With PBE0-D3(BJ), we obtain for the gas-phase reaction BMe2Br → BMe2 + Br (remark: not checked against measurements) a bond dissociation enthalpy at 298 K of 436.6 kJ/mol and a reaction entropy at 298 K and 1 bar of 134 J/(mol K).
Calculations on gaseous Co(NMe2)2⁺ (quintet, cation of: bis(dimethylamido)cobalt) with ωB97M-V//ωB97X-D3(BJ) (remark: the triplet is spin-contaminated, so the true gap may differ much; a ground state's spin is unsure) yield an electronic energy of the triplet relative to the quintet of 0.04 eV.
Calculations on a free-standing 0.84 nm thick (111) film of PtAl (P213) (12 atomic layers, unlike faces with the top one Pt-terminated and cut 0.87 Å above the next Al layer, 300 K, current along [1-21]) with PBEsol + non-self-consistent spin-orbit coupling on rescaled r2SCAN geometries (remark: not checked against measurements) yield a ballistic conductance per width (Fermi level shifted by -0.2 eV) of 3.49 G₀/nm, a ballistic conductance per width (Fermi level shifted by -0.1 eV) of 3.12 G₀/nm, a ballistic conductance per width (Fermi level shifted by +0.1 eV) of 2.22 G₀/nm and a ballistic conductance per width (Fermi level shifted by +0.2 eV) of 2.27 G₀/nm.
With HSE06 at r2SCAN's lattice, we obtain for O_i in baddeleyite-type HfO2 (charge +2, C1 symmetry, atom: the defect's O, with 2 O and 2 Hf as neighbours) a single-atom (Einstein) wavenumber (stiffest axis, with all other atoms held) of 717 cm-1.
With r2SCAN+rVV10//rev-vdW-DF2, we obtain for an adlayer of atomic Si on Si-terminated tetragonal WSi2(112) (supercell area of 1.24 nm²) (remark: not checked against measurements; the surface itself rearranges) a mean formation energy per adsorbate (7.2 per nm², against SiH4(g) and H2(g)) of -0.04 eV, a mean formation energy per adsorbate (14.5 per nm², against SiH4(g) and H2(g)) of 0.04 eV and a mean formation energy per adsorbate (16.9 per nm², against SiH4(g) and H2(g)) of 0.08 eV.
With r²SCAN, we obtain for an O atom (bonded to 2 In, 1 Ga and 1 Zn; 2.50 Å from the defect) at an O vacancy (charge 0; the missing O was bonded to 2 In and 2 Zn; nearest metals In at 1.7 Å, Zn at 2.1 Å, In at 2.2 Å, Zn at 2.6 Å and Ga at 3.2 Å) in amorphous indium gallium zinc oxide with an atomic ratio of In:Ga:Zn = 3:1:1 (remark: not checked against measurements; a learned potential made the glass; with the core hole its sign may differ) an initial-state O 1s binding-energy shift (relative to its element's mean in the defect-free film) of 0.33 eV and an initial-state O 1s binding-energy shift (relative to the same atom without the defect) of 0.20 eV.
Calculations on Sn on Zr's site in monoclinic ZrO2 (P21/c) with r²SCAN (remark: this charge state isn't settled) yield a Bader charge of the Sn atom (defect charge +2) of 2.60 e.
Calculations on a 3-layer stack of α-In2Se3 (fourfold side down) in AbBcA CbBaC AbBcA stacking (stacking order: bottom → top, anions: uppercase) with r2SCAN+rVV10 (remark: not checked against measurements; rough, as the gap is nearly or fully closed) yield an interlayer binding energy (per interface) of 16.60 meV/Å², an electrostatic potential step (vacuum above minus below) of -2972.7 mV and an out-of-plane 2D polarization (positive upward) of -26.321 pC/m.
Calculations on the capture of a free electron by vapor-phase FeCl(CO)4 with dissociation to FeCl(CO)3⁻ + CO with r2SCAN-D4//ωB97X-D3(BJ) (remark: not checked against measurements; the double hybrid and the other functionals disagree) yield a thermochemical threshold energy at 0 K of -1.72 eV.
With r2SCAN ΔSCF on r2SCAN+rVV10 geometries, we obtain for a C atom (in C8H11O2Si; bonded to H and 2 C; one of 5 alike) of the adsorbed product of the step O-H* + SiPh(OMe)3 → O-SiPh(OMe)2* + MeOH on SiO2(101) (α-cristobalite, single SiOH: 4.9 nm⁻²) (adsorbed at a surface density of 0.61 × 10¹⁴ per cm²) (remark: its lab check passed, but had no case like this; the product may have lower forms) a core-level C 1s binding energy (from the vacuum level of the adsorbate-free surface, calibrated to one measured line) of 290.40 eV.
Calculations on the P_Si–H_i pair in β-Si3N4 (P6_3/m, #176) (charge -2, C1 symmetry, local vibrational mode: the 2nd highest of 2, a bend or wag of H across its bond to N) with r²SCAN yield an isotope shift of the harmonic wavenumber (¹⁵N in place of ¹⁴N at an N 1.02 Å from the defect's H) of -11.5 cm-1.
Calculations on the aqueous reaction HF + Si(SiH3)4 → SiF(SiH3)3 + SiH4 (undissociated molecules at 1 mol/L in pure water, no explicit solvent) with LC-ωPBE-D3(BJ)/SMD//B3LYP-D4 (remark: checked against only a few measurements; the continuum hydrates HF too weakly) yield a Gibbs energy of reaction at 25 °C of -61.7 kJ/mol.
With r2SCAN with HSE06 band edges, we obtain for Cl_O in cubic Dy2O3 (remark: a further charge may be stable; this method missed its lab check) a highest stable charge of 1 e and a lowest stable charge of 0.00 e.
Calculations on the reaction Hf(NMe2)4 → Hf(NMe2)3* + NMe2* (Hf(NMe2)4 = tetrakis(dimethylamido)hafnium) at a full inhibitor layer of ethanol (bound by EtOH + OH* → C2H5O* + H2O; 3.4 per nm²), less one molecule per cell, on OH-terminated a-MoO3 (4.1 OH/nm²) as a model for molybdenum native oxide (10 Pa gas pressure, 1.46 nm² cell) with transition-state theory on optB88-vdW//r2SCAN+rVV10 (remark: not checked against measurements; a structure isn't fully relaxed; from a constrained structure, not a true saddle; one patch of a glass that a learned potential made; other bonds change too; the product can fall back, so it assumes a further step that takes 1 s; with estimated vibrations) yield a log10 of the net rate per site in s⁻¹, ignoring competing reactions (150 °C) of 1.2, a log10 of the net rate per site in s⁻¹, ignoring competing reactions (250 °C) of 1.1 and a log10 of the net rate per site in s⁻¹, ignoring competing reactions (350 °C) of 1.0.
With LAK, we obtain for B2 Os1 Y1 (Pnma, #62) (r²SCAN meta-GGA geometry, axes labelled c, a, b from longest to shortest) a mean Fermi velocity of 2.42 ×10⁵ m/s.
Calculations on the V_Si–H complex in Pd2 Si1 (P-62m, #189) (most favorable of the nonequivalent Si sites, H in 3-fold Pd coordination, counting the cost of creating the vacancy, chemical potentials of H from gaseous H2 and of Si from its elemental phase) with RPBE on rescaled r2SCAN geometries (remark: not checked against measurements) yield a solution energy (without zero-point energy) of 2.25 eV and a solution energy (with zero-point energy from r2SCAN) of 2.27 eV.
With RPBE//rev-vdW-DF2, we obtain for the reaction cyclo[CH(SiCl3)CHCHCHCH]* → cyclo[CH(SiCl2)CHCHCHCH]* + Cl* on Ni/Si-terminated NiSi(010) (axes b < a < c) an activation barrier from the adsorbed reactant of 1.58 eV and an energy of the transition state relative to the gas-phase reactant of 0.80 eV.
Calculations on an O atom (bonded to 3 In and 1 Zn at 2.04 to 2.26 Å) in amorphous indium gallium zinc oxide with an atomic ratio of In:Ga:Zn = 10:1:1 (defect-free, melt-quenched sample 4) with r2SCAN with semicore states (remark: such values missed their lab check; a learned potential made the glass) yield a quadrupole coupling C_Q of ¹⁷O of 1.67 MHz.
Calculations on the Langmuir–Hinshelwood step cyclo[C(CH)CHCHCHCH](a) + O(a) → cyclo[C(C)CHCHCHCH](a) + OH(a) over Rh(211) with optB88-vdW//rev-vdW-DF2 (remark: the same calculation in rev-vdW-DF2 missed its lab check) yield an activation barrier from the separately adsorbed reactants of 0.85 eV.
Calculations on gaseous LaH3 (name: lanthanum trihydride) with ωB97M-V without VV10//ωB97X-D3(BJ) yield a dipole moment of 4.43 D.
With LAK on r2SCAN geometries, we obtain for In2O3 (Ia-3) with Y on 3.12% of the In sites (9.5×10²⁰ cm⁻³) (periodic array of neutral dopants, site beside 6 O, at the undoped r2SCAN lattice, site symmetry 2, no spin-orbit coupling) (remark: the same calculation in HSE06 missed its lab check; another form is close in energy, and other methods may prefer it) a calculated change in the band gap on doping (between the host-like band edges) of 0.111 eV.
With r2SCAN ΔSCF on r2SCAN+rVV10 geometries, we obtain for an F atom (bonded to 3 Ru of the surface; one of 2 alike) of reacted NF3 (split into N (on Ru) and 3 × F (on Ru)) on clean (0001) surface of ruthenium (adsorbed at a surface density of 0.99 × 10¹⁴ per cm²) (remark: its lab check passed, but had no case like this; other products may be lower) a core-level F 1s binding energy (from the Fermi level, calibrated to one measured line) of 683.10 eV.
With rev-vdW-DF2, we obtain for MoF5 on the (110) surface of molybdenum (remark: some starts fell apart, so it may be short-lived) a shortest bond from adsorbate Mo to surface Mo of 2.65 Å, a shortest bond from adsorbate F to surface Mo of 2.13 Å and a longest Mo-F bond length within the adsorbate of 2.04 Å.
With B2GP-PLYP-D3(BJ)//ωB97X-D3(BJ), we obtain for ion-pair production in the gas phase (e + C2F5 → CF3CF⁺ + F⁻ + e) (parent molecule: pentafluoroethyl radical) (remark: not checked against measurements) a thermochemical threshold energy at 0 K of 11.78 eV.
Calculations on the reaction Al(CH3)3Cl* + Ti(CH3)Cl2* → Ti(CH3)2Cl2* + Al(CH3)2Cl* on Al-terminated Al3Ti(110) with r2SCAN+rVV10//rev-vdW-DF2 (remark: this method puts whole depositions too far uphill; may include the slab's own magnetism; an adsorbate has partly split) yield a reaction energy (each species adsorbed separately) of -0.51 eV.
Calculations on Y on Hf's site in a stack of amorphous HfO2 between Ru(0001) electrodes (2.7 Å from the electrode's outer plane at interface 1, at a site bonded to 5 O + 3 Ru, 10.5×10¹³ per cm²) with HSE06 (remark: one site in one model; run without spin; a hybrid's energy for a metal is a doubtful reference; not checked against measurements) yield a formation energy at the electrode's Fermi level (against hcp Y and hcp Hf) of -0.29 eV.
With r2SCAN on HSE06 geometries, we obtain for the Al_Ga–F_i pair in Ga1 In1 O4 Zn1 (P2/m, #10) (Ga and Zn ordered in rows, charge +2, spin 3/2, about C1 symmetry, nucleus: O with 1 Ga at 1.91 Å and 2 Zn at 2.04 Å, 5.87 Å from the atom with the most spin) (remark: in a test radical the isotropic part was over 25% off the all-electron value) an isotropic ¹⁷O hyperfine coupling a of -26.5 MHz and an axial ¹⁷O hyperfine coupling b (A∥ = a + 2b) of -30.9 MHz.
With CCSD(T)//ωB97X-D3(BJ), we obtain for the gas-phase dissociative ionization e⁻ + BMe(NH2)2 → BMe(NH2)⁺ + NH2 + 2 e⁻ (remark: not checked against measurements) a thermochemical threshold energy at 0 K of 11.55 eV.
With RPBE//rev-vdW-DF2, we obtain for the NH2-covered Si-terminated HfSi(210) surface (cell axes b < c < a) (supercell area of 1.07 nm²) (remark: not checked against measurements) a mean formation energy per adsorbate (0.9 per nm², against NH3(g) and H2(g)) of -0.30 eV, a mean formation energy per adsorbate (3.7 per nm², against NH3(g) and H2(g)) of -0.27 eV, a mean formation energy per adsorbate (5.6 per nm², against NH3(g) and H2(g)) of -0.27 eV, a mean formation energy per adsorbate (7.5 per nm², against NH3(g) and H2(g)) of -0.15 eV, a mean formation energy per adsorbate (11.2 per nm², against NH3(g) and H2(g)) of 0.11 eV and a mean formation energy per adsorbate (15.0 per nm², against NH3(g) and H2(g)) of 0.52 eV.
Calculations on the gas-phase oxidative addition MoCp2 + SiH4 → MoH(SiH3)Cp2 with transition-state theory with Eckart tunneling on r2SCAN-D4//ωB97X-D3(BJ) (remark: the same calculation in ωB97M-V missed its lab check on rates; spin-contaminated; needs a change of spin, so may be far slower; may be far slower at low pressure) yield a log10 of the rate constant in cm³ molecule⁻¹ s⁻¹ (100 °C, singlet path, high-pressure limit) of -18.0, a log10 of the rate constant in cm³ molecule⁻¹ s⁻¹ (200 °C, singlet path, high-pressure limit) of -16.9, a log10 of the rate constant in cm³ molecule⁻¹ s⁻¹ (300 °C, singlet path, high-pressure limit) of -16.2 and a log10 of the rate constant in cm³ molecule⁻¹ s⁻¹ (400 °C, singlet path, high-pressure limit) of -15.7.
With DLPNO-CCSD(T)/CBS//B3LYP-D4 plus ωB97M-V/SMD solvation, we obtain for the aqueous cleavage of the Si-Br bond of SiH3-Br by HF2⁻ (3 further explicit waters, etchant at 1 mol/L, associative path) (remark: this method missed its lab check; rough, as its top isn't a saddle) a Gibbs energy barrier at 25 °C (largest rise from the reactants or any minimum reached first) of 30.5 kJ/mol and a log10 of the Eyring rate per bond in s⁻¹ (25 °C, 1 mol/L of etchant) of 7.5.
Calculations on an O atom (bonded to 2 In and 2 Zn; 3.98 Å from the defect) at an O vacancy (charge +2; the missing O was bonded to 2 Ga and 1 Zn; nearest metals Zn at 2.1 Å, Ga at 2.3 Å, Ga at 2.8 Å, Zn at 3.1 Å and In at 3.1 Å) in amorphous indium gallium zinc oxide with an atomic ratio of In:Ga:Zn = 2:1:2 with r²SCAN (remark: not checked against measurements; a learned potential made the glass; without the cell's charged background, about 0.2 eV higher per unit of positive charge; with the core hole its sign may differ) yield an initial-state O 1s binding-energy shift (relative to its element's mean in the defect-free film) of -0.17 eV and an initial-state O 1s binding-energy shift (relative to the same atom without the defect) of 0.20 eV.